| Crystal | Space group | Case | Method | Remark | Biaxial strain sensitivity of the activation energy for migration, (001) plane, tension positive, signed minimum over orientations [meV/%] | Strain derivative of the migration barrier for biaxial strain in the (001) plane (tensile positive), maximum over orientations [meV/%] | Minimum strain derivative of the migration barrier over orientations, uniaxial stress along [110] (tensile strain positive) [meV/%] | Largest (most positive) strain coefficient of the migration energy among orientations, under uniaxial tension along [110] [meV/%] |
|---|---|---|---|---|---|---|---|---|
| cubic scandium oxide | #206 | migration of the tungsten interstitial, path: the lowest for long-range travel, charge +2 | PBEsol | the supercell may bias an open shell's anisotropy; not checked against measurements | -125 | 198 | -85 | 157 |